Simulation summary

RPBE run on isolated Pd adatom on Ag(100) (remark: the same calculation in r2SCAN+rVV10 missed its lab check on metal adatoms) finished: adatom binding energy relative to the free atom (negative = bound) = -2.407 eV
r2SCAN+rVV10 run on CuInP2S6-type monolayer of CuInP2Se6, at +1% biaxial strain, uniform polarization reversal at fixed lattice, at the transition state (remark: not checked against measurements) finished: minimum bond length d(Cu–Se) for Cu in 6-fold coordination = 2.49 Å, d_max(Cu–Se) for 6-coordinated Cu = 3.06 Å, minimum bond length d(In–Se) for In in 6-fold coordination = 2.76 Å, d_max(In–Se) for 6-coordinated In = 2.83 Å
r2SCAN on r2SCAN+rVV10 geometries run on hydroxylated monoclinic ZrO2(-111) surface (4.5 bridging OH/nm²), O atom (bonded to H and C, and to Zr of the surface; donating an H bond to O) of intact adsorbed BuOH, adsorbate coverage of 0.75 per nm² (remark: a bond of the surface opens) finished: initial-state Bader charge of O (no core hole) = -1.27 e, Bader charge on O in the core-hole state, including the charge of the hole = -0.76 e, ΔN_Bader of the adsorbate (core-hole state minus ground state, overestimates charge transfer) = 0.22
rev-vdW-DF2 run on reaction Ti(CH3)2(Cp)* → Ti(CH3)2* + (Cp)* on Si-terminated TiSi(210) (axes b < c < a) (remark: this method missed its lab check; DFT didn't follow the whole path) finished: activation barrier relative to the adsorbed reactant = 1.29 eV
PBEsol on r2SCAN geometries run on substitutional lithium on an tantalum site in a-TaC, averaged over the different sites (remark: not checked against measurements; a learned potential made the glass; some hops don't start from their lowest state; only 2 sites gave a value; sites were chosen for an easy hop of the host's atom) finished: defect-pair binding energy with a neighbouring V_Ta (positive: attractive, negative: repulsive) = -0.20 eV
r2SCAN+rVV10 run on 4H-SiC(000-1) with one H on each top C atom, etch step (*Si)3CH + Br(g) → (*Si)3C• + HBr(g) (Br• taking H), surface area of 0.98 nm² per cell (remark: not checked against measurements; on the hexagonally stacked one of this polytype's two terraces; without the halogen atom's spin-orbit coupling) finished: ΔE_rxn (separated reactants → separated products) = 0.37 eV
RPBE//rev-vdW-DF2 run on Ti(C6H6)2* → Ti(C6H6)* + C6H6* step on Si-terminated C54 TiSi2(111) at a N(CH3)2 pre-coverage of 3.9 nm⁻², in-plane cell area 1.82 nm² (remark: the barrier may be too high, as the path starts above the reactants' lowest state; the layer rearranges into a higher form than its reference, and a lower one may exist; the search may have missed a lower arrangement of the layer; DFT didn't follow the whole path; it binds differently on the clean surface; the clean surface's value is doubtful) finished: transition-state destabilisation relative to the clean surface, both energies referenced to the gas (positive = less stable) = 3.07 eV
rev-vdW-DF2 run on amorphous SiO2 slab bearing 4.1 OH per square nanometer of surface, band of the antisymmetric deformation of CH3 bonded to C (mixed with the bend of CH bonded to two C and Ru; 3 modes per cell) at the reacting site before the step O-H* + O-Ru(EtCp)* → (O)2Ru* + EtCpH (earlier: Ru(EtCp)(dmpd) binds at O-H and loses dmpd as Hdmpd; dmpd = 2,4-dimethylpentadienyl), in-plane cell area of 1.5 nm² (remark: such values missed their lab check in r2SCAN+rVV10; one small patch, and a learned potential made the glass) finished: mean harmonic wavenumber weighted by IR intensity = 1449 cm-1
RPBE on rescaled r2SCAN geometries run on Al3Hf (space group I4/mmm), free-standing [001] nanowire (d = 0.63 nm), D0₂₂ structure, 16 atoms per repeat, Al12Hf4 (remark: this method missed its lab check on elements' work functions; partly reconstructed from the ideal cut) finished: work function = 3.98 eV
ωB97M-V//ωB97X-D3(BJ) run on gas-phase protolysis TaH3Cp2 + HBr → TaH3CpBr + CpH (remark: this method missed its lab check on transition metals' reaction enthalpies) finished: enthalpy change from reactants to products at 298 K = 68.1 kJ/mol, molar Gibbs energy change on reaction at 100 °C and a pressure of 1 bar = 47.6 kJ/mol, molar Gibbs energy change on reaction at 200 °C and a pressure of 1 bar = 42.3 kJ/mol, molar Gibbs energy change on reaction at 300 °C and a pressure of 1 bar = 37.3 kJ/mol, molar Gibbs energy change on reaction at 400 °C and a pressure of 1 bar = 32.3 kJ/mol
binary-encounter-Bethe (BEB) theory on G0W0 levels//ωB97X-D3(BJ) run on gaseous GaH2(SiMe3), name: dihydrido(trimethylsilyl)gallium (remark: not checked against measurements) finished: electron-impact TICS at 10 eV = 0.192 Å², electron-impact TICS at 12 eV = 0.988 Å², electron-impact TICS at 15 eV = 2.93 Å², electron-impact TICS at 20 eV = 7.27 Å², electron-impact TICS at 30 eV = 12.9 Å², electron-impact TICS at 50 eV = 17.0 Å²
DD-RSH-CAM run on bromellite (BeO), tantalum in an interstitial position (Ta_i) (remark: a lower state may be missing; spin-orbit coupling matters here, and is left out; less sure for a partly filled d or f shell; an unsure finite-size correction; the host's gap may be too wide; the guest may have taken a host atom's site; this method missed its lab check) finished: charge-state transition level (5+/4+) referenced to the VBM = 3.70 eV, charge-state transition level (5+/4+) under the CBM = 7.96 eV